monoclinic LuYTa2O8 (P2); r2SCAN+rVV10; formation energy: -3.60 eV per atom
tetragonal Sc2AuAg3 (P4mm); r2SCAN+rVV10; formation energy: -0.47 eV per atom